Simulation summary

| Crystal | Method | Remark | Static relative permittivity |
|---|---|---|---|
| amorphous Se-As-Sb (37 at.% As and 13 at.% Sb, balance Se) | DFT-r2SCAN | a learned potential made the glass | 15.2 |
| amorphous aluminum hafnium titanium oxide (Al0.36Hf0.36Ti0.28O1.82) | DFT-r2SCAN | a learned potential made the glass | 18.1 |
| amorphous Si-Mg-O (cation ratio Si:Mg = 86:14) | DFT-r2SCAN | a learned potential made the glass | 4.46 |
| amorphous zirconium lanthanum silicon oxide (Zr0.5La0.38Si0.12O1.81) | DFT-r2SCAN | a learned potential made the glass | 21.6 |
| amorphous silicon yttrium aluminum oxide (Si0.63Y0.25Al0.12O1.815) | DFT-r2SCAN | a learned potential made the glass | 7.32 |
| amorphous tantalum hafnium aluminum oxide (Ta0.42Hf0.39Al0.19O2.115) | DFT-r2SCAN | a learned potential made the glass | 15.5 |
| amorphous Sn79Ga13In8 oxide | DFT-r2SCAN | a learned potential made the glass | 15.0 |
| amorphous Sn54Ga36Zn10 oxide | DFT-r2SCAN | a learned potential made the glass | 12.9 |
| amorphous Ge50Ba38Nb12 oxide | DFT-r2SCAN | a learned potential made the glass | 11.1 |
| amorphous Zr79Ba21 oxide | DFT-r2SCAN | a learned potential made the glass | 19.1 |
| amorphous zirconium hafnium lanthanum oxide (Zr0.63Hf0.22La0.15O1.925) | DFT-r2SCAN | a learned potential made the glass | 22.4 |
| amorphous aluminum titanium hafnium oxide (Al0.4Ti0.38Hf0.22O1.8) | DFT-r2SCAN | a learned potential made the glass | 16.8 |